{"compound": "Ta3TiPt2Al6", "space_group": "P3m1", "method": "PBEsol", "volume [Å³ per atom]": 15.3}
{"compound": "Cu2HgGeTe4", "space_group": "Fmm2", "method": "SevenNet-0 (machine-learned potential)", "volume [Å³ per atom]": 29.6}
{"compound": "rhombohedral Al3CuNi3", "space_group": "R3m, no. 160", "method": "PET-OMat-S (machine-learned potential)", "volume [Å³ per atom]": 12.8}
{"compound": "BaCdCu4O6", "space_group": "C2/m", "method": "BLYP", "volume [Å³ per atom]": 14.7}
{"compound": "trigonal Ti2Al2BaO8", "space_group": "P-3, no. 147", "method": "PBEsol", "volume [Å³ per atom]": 16.2}
{"compound": "monoclinic Be2CdSe3", "space_group": "Cc, no. 9", "method": "r2SCAN", "volume [Å³ per atom]": 20.5}
{"compound": "monoclinic Pd8SbP2", "space_group": "C2/m, no. 12", "method": "PBEsol", "volume [Å³ per atom]": 15.0}
{"compound": "orthorhombic Zn2Hg2CdSe5", "space_group": "Imm2, no. 44", "method": "PBEsol", "volume [Å³ per atom]": 26.0}
{"compound": "orthorhombic Al3CuRu2", "space_group": "Cmmm, no. 65", "method": "MACE-MPA-0 (machine-learned potential)", "volume [Å³ per atom]": 13.4}
{"compound": "V2Sn3Se10", "space_group": "C2/m", "method": "r2SCAN+D3(BJ)", "volume [Å³ per atom]": 24.3}
{"compound": "orthorhombic VNb3S8", "space_group": "Imm2, no. 44", "method": "rVV10", "volume [Å³ per atom]": 19.3}
{"compound": "Cu2Ga4P2Se3S", "space_group": "C2", "method": "r2SCAN+D3(BJ)-ATM", "volume [Å³ per atom]": 20.5}